DFT results

1. monoclinic Ga<sub>2</sub>O<sub>3</sub>, vanadium at the Ga position, Ga_oct site, defect charge +2: DFT-r2SCAN V–O distance (5th to 6th nearest O atoms) 2.10 angstrom, V–O stretching force constant for the 5th to 6th nearest O atoms -0.7 eV/Å²
2. amorphous 2:3:1 indium-gallium-zinc oxide, Zn atom (bonded to 5 O; 2.44 Å from the defect) at interstitial H (charge -1; as a hydroxyl; nearest metals Zn at 2.3 Å, Zn at 2.4 Å, In at 2.6 Å, Ga at 2.6 Å and Ga at 2.7 Å): LAK on r2SCAN geometries (remark: such values missed their lab check; a learned potential made the glass; metals trap two of the electrons, and in HSE06 such forms are almost never as stable as charge +1; includes a lasting rearrangement of the glass) ⁶⁷Zn quadrupole coupling constant (C_Q) 23.1 MHz
3. rutile GeO<sub>2</sub>, Mn at the Ge position, charge 0, spin 3/2, about D2h symmetry, nucleus: Mn with 6 O at 1.88 to 1.91 Å, part of the defect and with the most spin: DFT-HSE06 (remark: not checked against measurements) e²Qq/h (⁵⁵Mn) -13.8 MHz, asymmetry parameter of the electric-field-gradient (EFG) tensor 0.29
4. an adatom of Co on free-standing monolayer 1T-HfS2: DFT-HSE06 (remark: such sites, shapes and spins missed their lab check) height of the Co atom above the outermost atomic plane (q = +1) 0.68 angstrom, q<sub>Bader</sub>(Co), charge state +1 0.64 e, nearest-neighbour Co–S distance in charge state -1 2.20 angstrom, height of the Co atom above the outermost atomic plane (q = -1) 0.43 angstrom, q<sub>Bader</sub>(Co), charge state -1 0.34 e
5. gas-phase ligand exchange between MoO<sub>2</sub>(CH<sub>3</sub>)Br and Al(CH<sub>3</sub>)<sub>3</sub> to form MoO<sub>2</sub>(CH<sub>3</sub>)<sub>2</sub> and Al(CH<sub>3</sub>)<sub>2</sub>Br: transition-state theory with Eckart tunneling on r2SCAN-D4//ωB97X-D3(BJ) (remark: not checked against measurements; a lower saddle may exist; overstated, as the saddle lies below the reactants) decadic logarithm of the reaction rate constant in cm³ per molecule per second at 100 °C in the high-pressure limit -11.5, decadic logarithm of the reaction rate constant in cm³ per molecule per second at 200 °C in the high-pressure limit -12.5, decadic logarithm of the reaction rate constant in cm³ per molecule per second at 300 °C in the high-pressure limit -13.1, decadic logarithm of the reaction rate constant in cm³ per molecule per second at 400 °C in the high-pressure limit -13.5
6. (101) face of α-cristobalite (SiO<sub>2</sub>) bearing 4.9 single silanols (≡Si–OH) per square nanometre, reaction O-SiCl3* + H2 → O-SiHCl2* + HCl (co-reactant's ligand exchange; following O-H* + SiCl4 → O-SiCl3* + HCl; the grafted Si is bonded to one O of the surface), slab area 1.63 nm² per cell: r2SCAN+rVV10 (remark: charges from the smooth valence density) Bader charge on the reacting Si atom in the transition state 2.97 e, Bader charge on the reacting Cl atom in the transition state -0.64 e
7. TaC (space group Fm-3m), Y migration by the vacancy mechanism, on Ta's site, paired with a vacancy of Ta, rich limits set by the pure elements or spontaneous vacancies, ignoring other compounds: RPBE on r2SCAN geometries (remark: the same calculation in r2SCAN missed its lab check; diffusion in real samples may be far faster) diffusion activation energy at the equilibrium vacancy concentration under Ta-rich conditions 7.72 eV, diffusion activation energy at the equilibrium vacancy concentration under C-rich conditions 7.31 eV
8. bare (111)-oriented Rh, band of the scissor of NH2 bonded to two Rh (2 modes per cell) at the reacting site after the step N2H4 → NH2* + NH2* (N2H4 dissociates at its N-N bond), supercell cross-section 1.0 nm²: rev-vdW-DF2 (remark: not checked against measurements; the product may have lower forms) per-cell infrared absorption intensity for light polarized normal to the surface 50 km/mol
9. amorphous HfO<sub>2</sub> slab, bare before 0.8 HBr per nm² were added, recoil ejection of OH from the surface, COM kick to OH along the outward normal, E<sub>recoil</sub> = 8.44 eV, 2 O-Hf bonds to slab, group's O at depth 1.17 Å from topmost atom, A<sub>cell</sub> = 1.19 nm², T = 0 K, one run: r2SCAN molecular dynamics (remark: a learned potential made the glass) largest displacement of any substrate atom when the OH fragment breaks free of the surface 0.30 angstrom
10. reaction Ti(CH3)2Cp2* → Ti(CH3)2(Cp)* + (Cp)* on Si-terminated C49-TiSi2(021) (axes a < c < b): r2SCAN+rVV10//rev-vdW-DF2 (remark: the same calculation in rev-vdW-DF2 missed its lab check; the path may rise further; the barrier may be far too high, as the path may not begin at the reactant's lowest pose; only an estimate, as no saddle converged) activation energy (E<sub>a</sub>) relative to the adsorbed reactant state 1.53 eV, TS energy vs. gas-phase reactant 0.11 eV
11. adsorbate-free Cu (100) facet, N atom (bonded to 3 H, and to Cu of the surface) of intact adsorbed NH3, adsorption density 0.99 nm⁻²: RPBE ΔSCF on r2SCAN+rVV10 geometries BE(N 1s) relative to the Fermi edge with single-line experimental calibration 400.15 eV
12. initially bare Si(111), with adatoms and rest atoms (2×2), after adsorbing 7.8 I per nm², 1.53 nm² cell: RPBE//r2SCAN+rVV10 (remark: a rebuilt layer, which a real surface needn't reach; r2SCAN+rVV10 missed its lab check on level shifts) change in vacuum level on surface modification, aligned to the potential in the slab interior 0.19 eV
13. ZnTe (space group F-43m), Cu at the Zn position, μ<sub>tot</sub>(q = 0) = 1 μB, μ<sub>tot</sub>(q = -1) = 0 μB: DFT-r2SCAN (remark: depends on the cell's size; such values missed their lab check) Franck–Condon energy E<sub>FC</sub> in final charge state 0, from the ground-state geometry of initial charge state -1 0.06 eV, electron–phonon coupling strength (Huang–Rhys factor) in charge state 0, from the geometry of charge state -1 3.7, effective phonon frequency ħΩ for charge state 0 in the 0/-1 configuration coordinate diagram 11 meV, Franck–Condon energy E<sub>FC</sub> in final charge state -1, from the ground-state geometry of initial charge state 0 0.07 eV, electron–phonon coupling strength (Huang–Rhys factor) in charge state -1, from the geometry of charge state 0 3.9, effective phonon frequency ħΩ for charge state -1 in the 0/-1 configuration coordinate diagram 12 meV
14. fluorinated w-ZnO(10-10) bearing 11.9 F per nm², etch step HF(g) → F (on 3 Zn) + H (on 1 O), with the surface's O-Zn parted (HF splitting its H-F bond, starting over Zn and O), supercell cross-section 1.34 nm²: RPBE//r2SCAN+rVV10 (remark: not checked against measurements; a higher saddle may lie on the way; a lower path may exist; the saddle covers only a later part of the step; the saddle covers only part of the step; the surface is metastable, as it has a lower form) reverse barrier -0.20 eV
15. (10-10)-oriented β-Si<sub>3</sub>N<sub>4</sub> with 4.5 NH<sub>2</sub> and 4.5 NH surface species per nm², band of the symmetric N-H stretch of hydrogen-bonded NH2 bonded to Si (one mode per cell) at the reacting site after the step N-H* + SiMe3(NMe2) → N-SiMe3* + HNMe2, supercell cross-section 1.3 nm²: HSE06-D3(BJ) (remark: the product may have lower forms) ⟨d⟩ of the stretching bonds 1.015 angstrom
16. aqueous-phase HF<sub>2</sub>⁻ attack cleaving the Hf–N linkage of the Hf(OH)<sub>3</sub>-NHHf(OH)<sub>3</sub> cluster representing an oxidized hafnium nitride surface, 3 additional explicit H₂O, etchant at 1 mol L⁻¹, path starting with binding of the new group at the metal center: PBE0-D3(BJ)/SMD//B3LYP-D4 (remark: this method missed its lab check; no saddle was found, so a constrained structure stands in for it; includes the metal's uptake of water; the metal may hold too few waters; forms with a further bridge, which can be much lower, were left out) relative Gibbs energy of TS3 (Hf-N scission, 25 °C, separated reactants = 0) -150.0 kJ mol⁻¹
17. Ru (space group P6<sub>3</sub>/mmc), cleavage through a sheet of Cd on Ru sites in the (0001) plane, 3.95 Cd atoms/nm² (1 per 4 primitive surface cells), charge-neutral supercell, cleaved between atomic layers 2.13 Å apart: DFT-r2SCAN (remark: r2SCAN probably overstates the clean faces' magnetism) energy per unit area to pull the two half-crystals rigidly apart by 0.25 Å 0.398 J/m^2, energy per unit area to pull the two half-crystals rigidly apart by 0.45 Å 0.982 J/m^2, energy per unit area to pull the two half-crystals rigidly apart by 0.54 Å 1.270 J/m^2, energy per unit area to pull the two half-crystals rigidly apart by 0.65 Å 1.622 J/m^2, energy per unit area to pull the two half-crystals rigidly apart by 0.9 Å 2.370 J/m^2, energy per unit area to pull the two half-crystals rigidly apart by 1.4 Å 3.492 J/m^2
18. rhombohedral LaAlO3 (space group R-3c), vanadium (V, which isn't a vacancy) on Al's site: DFT-HSE06 (remark: this method missed its lab check on levels) emission FWHM at 300 K for electron capture in charge state +1 0.73 eV
19. beta-ZrF<sub>4</sub> (100), reaction Zr* + 4 F* + 2 NMe3(g) → Zr vacancy + ZrF4(NMe3)2(g) at a top Zr atom (originally bonded to 6 F), 1.54 nm^2 surface supercell: RPBE//r2SCAN+rVV10 (remark: not checked against measurements) ΔE<sub>rxn</sub> per atom removed (overall reaction) -0.15 eV
20. TaN (space group P-62m), ε phase, uniaxial tension along [0001], other stresses relaxed: DFT-r2SCAN true tensile stress at 1% strain 6.00 GPa, true tensile stress at 2.5% strain 14.5 GPa, true tensile stress at 5% strain 26.9 GPa, true tensile stress at 7.5% strain 36.9 GPa, true tensile stress at 10% strain 45.2 GPa, true tensile stress at 12.5% strain 51.9 GPa
21. Hf<sub>0.5</sub>Zr<sub>0.5</sub>O<sub>2</sub>:Ba (Pca2₁, 3.12% cation-site substitution, 1.56% of O sites vacant for charge balance), (001) film, -2% biaxial strain, Zr<sub>16</sub>Hf<sub>15</sub>BaO<sub>63</sub> SQS cell, homogeneous polarization switching via Pbcm with O crossing the cation planes: DFT (LDA) (remark: the same calculation in r2SCAN+rVV10 missed its lab check; real films switch at far lower fields) intrinsic switching field from the maximum slope of the energy path, forward 19.3 MV/cm, intrinsic coercive field from the maximum slope of the switching path, backward 21.7 MV/cm
22. first transition state in the aqueous oxidation of the In-As bond of In(OH)2(H2O)-AsH2 (a cluster model of InAs) by H2O2 with H3O⁺, 3 further explicit waters, etchant at 1 mol/L, its parts already together, multistep oxidation; at this point: As-O forms and O-O breaks: ωB97M-V/SMD//B3LYP-D4 (remark: probably too high, as this functional overestimates saddles with a long O-O bond) Wiberg bond index of the In–As bond to the leaving group 0.84, IAO charge on the central In atom 1.33 e, partial charge on the leaving arsenic from intrinsic atomic orbital analysis 0.04 e
23. Ru/o-HfO<sub>2</sub>/Ru stack in short circuit ((111)-oriented Pca2_1 film, (0001)-oriented metal), 6 cation planes thick, hcp Ru strained to fit the film, abrupt single-domain model, polarization counted from cubic fluorite, with 1/2 H added for each outermost cation at its top interface: PBEsol with a finer k-mesh on r2SCAN+rVV10 geometries (remark: not checked against measurements) E<sub>up</sub> − E<sub>down</sub> per unit area -0.16 J/m^2
24. oxygen interstitial defect in amorphous In-Ga-Zn oxide of metal composition In:Ga:Zn = 2:1:1, at a site where it rests at charge 0 as a peroxide ion, with O bonded to In at 2.18 Å, Ga at 2.19 Å, In at 2.24 Å, and O bonded to In at 2.11 Å, Fermi level at the conduction band minimum, against ½O2: DD-PBE0 (remark: a learned potential made the glass; not checked against measurements, and a related check on crystals missed; a single hole may be bound too weakly; one site in one model; a lower form of another sort isn't counted) formation energy in charge state -1 0.43 eV